First-principles data

According to LDA, delafossite YCuO2 (space group R-3m) (+1.5% shear strain between [11-20] and [1-100]) has a strain energy of 0.705 meV atom⁻¹ and a shear stress τ of 0.937 GPa.

According to PBEsol, TaW₄Mo (space group Cmm2) has a wavenumber of the lowest-lying optical phonon at the Brillouin zone centre (negative if imaginary) of 64.01 cm-1, a dimensionless electron–phonon coupling λel-ph of 0.247 and an electron MFP at 300 K of 17.95 nm.

According to PBEsol, Hg₃Mg₅S₅Se₃ (space group P3m1) (remark: without LO-TO splitting) has a highest-frequency Γ mode without LO–TO splitting of 379 cm-1.

At the PBEsol level, Na₂InGaTe₄ (space group I4̄2m) (remark: without LO-TO splitting) shows a highest-frequency Γ mode without LO–TO splitting of 221 cm-1.

According to PBE0, Ba2CrSbO6 (space group Fm-3m) has a wavenumber of the lowest-lying optical phonon at the Brillouin zone centre (negative if imaginary) of 132.0 cm-1.

At the PBEsol level, Hg₃ZnSeTe₃ (space group Pmm2) (+0.8% (001) biaxial strain) shows a strain energy of 0.554 meV atom⁻¹ and a mean biaxial stress (tension positive) of 0.344 GPa.

According to PBEsol, Ga₂AlN₂P (space group P3m1) (+1% (112̄0) biaxial strain) has a mean atomic volume of 13.9 Å³ per atom.

At the SevenNet-l3i5 (machine-learned potential) level, LiTlI₂ (space group Cmcm) (remark: doubtful: the cell is unstable against strain in DFT) shows an isotropic shear modulus μ (Hill approximation) of 4.10 GPa, a VRH Young's modulus of 11.27 GPa, a VRH Poisson's ratio of 0.374, a polycrystalline P-wave velocity of 2.004 km/s, a polycrystalline transverse sound velocity of 0.900 km/s and a θD from elastic constants of 89.80 K.

At the r²SCAN level, BaMgCu (space group P4/nmm) shows a ΔHf of -0.01 eV/atom.

At the PET-OMat-S (machine-learned potential) level, Cr₂CuRuNi₂Ga₂ (space group C222) (remark: not the ground state) shows a ΔHf of -0.08 eV/atom.

At the vdW-DF3-opt1 level, IrNiCu₂ (space group P4mm) shows a mean atomic volume of 12.0 Å³ per atom.

At the HISS level, CsRb₂MnO₄ (space group I4̄) shows a wavenumber of the lowest-lying optical phonon at the Brillouin zone centre (negative if imaginary) of 12.45 cm-1.

According to PBEsol, Zr₄BN₃ (space group Pm3̄m) has a density of states N(E) averaged over approximately EF ± 0.2 eV of 0.314 states/eV per atom.

According to HSE06, NbNiGe (space group P4/nmm) has a mean atomic volume of 14.1 Å³ per atom.

At the HLE16 level, Ca₂Nb₂O₇ (space group C2/m) (remark: doubtful) shows an electron band mass of 2.71 mₑ.

At the PBEsol level, SrBaSi (space group P42/mmc) shows a wavenumber of the lowest-lying optical phonon at the Brillouin zone centre (negative if imaginary) of 33.17 cm-1.

According to PBEsol, SrCaAlTaO6 (space group F-43m) (remark: doubtful: the cell and its end members may not have kept one structure) has an alloy formation enthalpy from the Fm3̄m parent compounds Sr₂AlTaO₆ and Ca₂AlTaO₆ of 2.584 meV atom⁻¹.

According to PBEsol, Sc₄N₂O₃ (space group C2/m) has a total (electronic + ionic) dielectric constant of 22.1.

At the r²SCAN level, Ca₃Fe₂O₅ (space group Immm) (remark: doubtful: two programs disagree under PBEsol) shows a largest local magnetic moment (spin contribution) of 3.192 Bohr magnetons.

At the HSE06 level, Ba₃In₂O₆ (space group I4/mmm) (ε = +2% along [110], all other strain components zero) shows a theoretical minimum direct band gap of 2.691 eV.

At the r2SCAN+D3(BJ) level, MgTe (space group R3̄m) (+0.5% (0001) biaxial strain) shows a strain component in the direction normal to (0001) of -0.279 %.

At the PBEsol level, Rh2PtGa (space group P4/mmm) (on the lattice of Rh2PtSn) shows a density of states N(E) averaged over approximately EF ± 0.2 eV of 0.977 states/eV per atom, an average band velocity magnitude at EF of 3.521 10⁵ m/s, an intraband plasma frequency ωp (isotropic average) of 5.194 eV, a free-carrier plasma energy in the ab plane of 4.989 eV, an intraband plasma frequency ωp (E ∥ c) of 5.581 eV and a directionally averaged resistivity–mean free path product of 8.215 10⁻¹⁶ Ω m².

According to r²SCAN, InAsS3Se (space group P1) has a wavenumber of the lowest-lying optical phonon at the Brillouin zone centre (negative if imaginary) of 58.43 cm-1, a mean high-frequency relative permittivity of 5.612 and a n_avg (long-wavelength limit, mean over directions) of 2.369.

At the PBEsol level, AgInSe2O8 (space group C2/m) shows a mean atomic volume of 14.7 Å³ per atom.